[r²SCAN] tetragonal Y2Pd6B in P4/mmm, neutral B monovacancy, relative to the pure elements, supercell of 36 atoms: formation energy E_f = -0.9 eV
[r²SCAN] tetragonal RhCo8 in I4/mmm, (100) slab, 3.7 Å thick film: density of electronic states g(E) within roughly 0.2 eV on either side of the Fermi level = 0.917 states/eV per atom, degree of spin polarisation around EF = -68.57 %, maximum site-projected spin moment = 2.170 Bohr magnetons
[PBEsol] tetragonal CaPtSiGe2 in I4mm, (100) slab, 13.1 Å thick film: γ_surf = 0.9 J m-2
[r²SCAN] tetragonal Y2Ni3TiGe4 in P-4m2, Mn replacing Ni (8-fold site), 1/12 substitution: density of electronic states g(E) within roughly 0.4 eV on either side of the Fermi level = 0.492 states/eV per atom
[HSE06+D3] Sc2S3 in P-3m1, sheet, 2 layers: theoretical lowest direct band-gap energy E_dir = 3.396 eV, hole effective mass mh* harmonically averaged over directions = 1.051 m_0; vs expt.: bulk Sc2S3 (Fddd): band gap = 2.8 eV
[HSE06] Ag4SnSe5, thin (001)-oriented layer, ~8 Å thick, outermost Sn replaced by Pb: electron work function = 4.9 eV
[MACE-MPA-0 (machine-learned potential)] InNbO3, neutral In monovacancy in a sheet, relative to the pure elements, supercell of 30 atoms: formation energy E_f = 0.8 eV
[MGGAC] tetragonal InBN2 in I-42d, (110) slab, 6.3 Å thick film: electron affinity (EA) = 3.9 eV
[BEEF-vdW] tetragonal Ta3B2 in P4/mbm, Na replacing Ta (12-fold site), 1/18 substitution: density of electronic states g(E) within roughly 0.4 eV on either side of the Fermi level = 0.326 states/eV per atom
[PBEsol] cubic Ba3MgO in Pm-3m: density of electronic states g(E) within roughly 0.4 eV on either side of the Fermi level = 0.945 states/eV per atom
[r²SCAN+D3(BJ)-ATM] orthorhombic Cu4ZnAl3 in Pmma, neutral Zn on the Cu site (site 2 of 2), simulation box of 32 atoms: density of electronic states g(E) within roughly 0.4 eV on either side of the Fermi level = 0.188 states/eV per atom
[PBEsol] tetragonal Mg2WPd9 in P4/mmm, neutral W on the Mg site, relative to the pure elements, supercell of 48 atoms: formation energy E_f = 0.8 eV
[HSE06] Ta2S, Cl replacing S in a sheet, 1/8 substitution (remark: doubtful): electron work function = 4.5 eV
[r²SCAN+rVV10] TaMn in Pm-3m, (110) surface, 12.8 Å film: electron work function = 4.9 eV
[PBEsol] trigonal Ca3Zn2Ga in P-3m1: mean atomic volume = 24 Å3/atom
[r²SCAN] tetragonal SrMgIn3 in I-4m2, (100) slab, 9.3 Å thick film: electron work function = 3.7 eV
[MS0] SrAgCu2 in R3m, (11-20) surface, 8.6 Å film: theoretical band gap = 0.0 eV
[PET-OMat-S+D3(BJ) (machine-learned potential)] gray arsenic in R-3m, two-dimensional crystal, layer count 3: cleavage energy Ecl = 0.8 J m-2
[GFN1-xTB (tight binding)] rhombohedral ordered Ge0.5Si5.5C in R3m, N replacing C (site 1 of 2), 1/6 substitution: density of electronic states g(E) within roughly 0.4 eV on either side of the Fermi level = 0.168 states/eV per atom
[MACE-MPA-0 (machine-learned potential)] orthorhombic TiSnSi2O8 in Pmmm: mean atomic volume = 10 Å3/atom
[PET-MAD-S 1.6 (machine-learned potential)] orthorhombic Ba2Ag in Pnma: Hill-averaged shear modulus GH = 6.64 GPa, Young's modulus (Voigt–Reuss–Hill average) = 16.96 GPa, Voigt-Reuss-Hill Poisson ratio ν_VRH = 0.277, longitudinal acoustic velocity (polycrystalline average) = 2.181 km s⁻¹, shear sound speed (polycrystalline) = 1.211 km s⁻¹, Debye temperature from elastic constants = 111.5 K
[PBEsol+DMFT] tetragonal Ta3Nb4 in I4/mmm, (110) slab, 4.6 Å thick film: largest persistent d-electron local moment in the paramagnet = 0.138 Bohr magnetons, maximum short-time (τ = 0) d-shell moment = 1.751 Bohr magnetons, quasi-particle mass in units of the bare band mass = 1.083
[HISS] orthorhombic IrCo in Pnma, (010) slab, 8.4 Å thick film: net magnetic moment μ = 1.5 Bohr magnetons per atom
[r²SCAN] orthorhombic GdLuO3 in Pnma, (001) slab, 8.4 Å thick film: maximum site-projected spin moment = 6.760 Bohr magnetons